Compound, Space group, Method, Shear modulus μ [GPa], E-modulus [GPa]
BeCu2Se4Si, #121, DFT (r2SCAN), 36, 94